compound & space group & case & method & incompressibility [GPa] \\
\hline
BaLa5Se8 & I-4, no. 82 & fixed BaLa5S8 cell & DFT-PBEsol & 109 \\
TiMnInC & P63mc & - & SevenNet-0 (machine-learned potential) & 88 \\
UOS & P4/nmm, no. 129 & - & PET-OMat-S (machine-learned potential) & 118 \\
Mg2BeCd3Te6 & P3m1, no. 156 & - & DFT-PBEsol & 41 \\
Sr6CTeCl6 & P4/mmm & - & DFT-PBEsol & 35 \\
CoCr2TiSe6 & R3 & - & PET-OMat-S (machine-learned potential) & 71 \\
ordered ZrSe0.5Te0.25S1.25 & Cm, no. 8 & - & rVV10 & 34 \\
Ag8Sn & I4/mmm, no. 139 & - & PET-OMat-S (machine-learned potential) & 82 \\